Computed values

We ran r2SCAN on Y4Ta2Ga3C3 (C2/c) and found that its n(Y 4d) per atom summed over filled states is 2.0, its n(Ta 5d) per atom summed over filled states is 3.7, its n(Ga 4s) per atom summed over filled states is 1.2, its centre of gravity of the occupied Ga 4s states with respect to the Fermi energy is -6.20 eV, its n(Ga 4p) per atom summed over filled states is 2.3 and its centre of gravity of the occupied Ga 4p states with respect to the Fermi energy is -2.28 eV.

When Tb10B2Br15 (P-1) is calculated with r2SCAN+rVV10, the n(Tb 5d) per atom summed over filled states is 1.9, the centre of gravity of the occupied Tb 5d states with respect to the Fermi energy is -3.20 eV, the n(B 2p) per atom summed over filled states is 2.6, the centre of gravity of the occupied B 2p states with respect to the Fermi energy is -1.61 eV, the n(Br 4p) per atom summed over filled states is 5.3 and the centre of gravity of the occupied Br 4p states with respect to the Fermi energy is -5.28 eV.

We ran r2SCAN on MgInAlF6 (P312) and found that its n(F 2p) per atom summed over filled states is 5.7 and its occupied F 2p band center relative to the valence band maximum is -4.37 eV.

When Au4ZnIn (P21/m) is calculated with r2SCAN, the n(In 5p) per atom summed over filled states is 2.5 and the centre of gravity of the occupied In 5p states with respect to the Fermi energy is -4.01 eV.

We ran r2SCAN on La3NiGa3Sn2 (P-62m) and found that its n(Ga 4s) per atom summed over filled states is 1.2, its centre of gravity of the occupied Ga 4s states with respect to the Fermi energy is -6.14 eV, its n(Ga 4p) per atom summed over filled states is 2.0, its centre of gravity of the occupied Ga 4p states with respect to the Fermi energy is -2.82 eV, its n(Sn 5s) per atom summed over filled states is 1.3 and its centre of gravity of the occupied Sn 5s states with respect to the Fermi energy is -7.23 eV.

When TiSnO4 (I-4m2) is calculated with r2SCAN, the n(O 2p) per atom summed over filled states is 5.0 and the occupied O 2p band center relative to the valence band maximum is -2.29 eV.

We ran r2SCAN+rVV10 on ZnSb2O3Cl2 (Pnma) and found that its n(O 2p) per atom summed over filled states is 5.1, its occupied O 2p band center relative to the valence band maximum is -2.89 eV, its n(Cl 3p) per atom summed over filled states is 5.6 and its occupied Cl 3p band center relative to the valence band maximum is -1.64 eV.

When K2CoSiO4 (Pca21) is calculated with r2SCAN+U, the n(O 2p) per atom summed over filled states is 5.2 and the occupied O 2p band center relative to the valence band maximum is -3.01 eV.

We ran r2SCAN on Fe2IrSi (Immm) and found that its n(Fe 3d) per atom summed over filled states is 6.7, its centre of gravity of the occupied Fe 3d states with respect to the Fermi energy is -2.79 eV, its n(Ir 5d) per atom summed over filled states is 8.1, its centre of gravity of the occupied Ir 5d states with respect to the Fermi energy is -3.90 eV, its n(Si 3p) per atom summed over filled states is 3.0 and its centre of gravity of the occupied Si 3p states with respect to the Fermi energy is -5.35 eV.

We ran r2SCAN on Pt2Cm5O12 (C2/m) and found that its n(Pt 5d) per atom summed over filled states is 7.6, its centre of gravity of the occupied Pt 5d states with respect to the Fermi energy is -4.03 eV, its Cm 6d orbital occupancy per atom is 1.2, its Cm 6d band centre vs. E_F (occupied states) is -3.41 eV, its Cm 5f orbital occupancy per atom is 7.1 and its Cm 5f band centre vs. E_F (occupied states) is -1.36 eV.

We ran r2SCAN on BaZn2(SeO3)2Cl2 (R-3m) and found that its n(Ba 5p) per atom summed over filled states is 6.0, its occupied Ba 5p band center relative to the valence band maximum is -11.13 eV, its n(Zn 3d) per atom summed over filled states is 9.9, its occupied Zn 3d band center relative to the valence band maximum is -4.57 eV, its n(Se 4p) per atom summed over filled states is 2.1 and its occupied Se 4p band center relative to the valence band maximum is -4.85 eV.

We ran r2SCAN+rVV10 on Cd2MnTe3 (P3m1) and found that its n(Te 5p) per atom summed over filled states is 5.1 and its occupied Te 5p band center relative to the valence band maximum is -2.09 eV.

When K2PdAs2 (Cmcm) is calculated with r2SCAN+rVV10, the n(K 3p) per atom summed over filled states is 6.0, the occupied K 3p band center relative to the valence band maximum is -14.89 eV, the n(Pd 4d) per atom summed over filled states is 9.3, the occupied Pd 4d band center relative to the valence band maximum is -2.66 eV, the n(As 4s) per atom summed over filled states is 1.7 and the occupied As 4s band center relative to the valence band maximum is -10.64 eV.

When MnFePd4Ga2 (P4/mmm) is calculated with r2SCAN, the n(Mn 3d) per atom summed over filled states is 5.4, the centre of gravity of the occupied Mn 3d states with respect to the Fermi energy is -3.40 eV, the n(Fe 3d) per atom summed over filled states is 6.5, the centre of gravity of the occupied Fe 3d states with respect to the Fermi energy is -3.59 eV, the n(Pd 4d) per atom summed over filled states is 9.3 and the centre of gravity of the occupied Pd 4d states with respect to the Fermi energy is -3.67 eV.

We ran r2SCAN+rVV10 on C6H4KNO3 (P21/c) and found that its n(K 3p) per atom summed over filled states is 6.0, its occupied K 3p band center relative to the valence band maximum is -12.20 eV, its n(C 2p) per atom summed over filled states is 2.7, its occupied C 2p band center relative to the valence band maximum is -4.84 eV, its n(O 2p) per atom summed over filled states is 4.5 and its occupied O 2p band center relative to the valence band maximum is -3.52 eV.

We ran r2SCAN on Sc6AlAs2 (P-62m) and found that its n(Sc 3d) per atom summed over filled states is 1.9, its centre of gravity of the occupied Sc 3d states with respect to the Fermi energy is -1.69 eV, its n(Al 3p) per atom summed over filled states is 2.8, its centre of gravity of the occupied Al 3p states with respect to the Fermi energy is -1.88 eV, its n(As 4s) per atom summed over filled states is 1.6 and its centre of gravity of the occupied As 4s states with respect to the Fermi energy is -11.64 eV.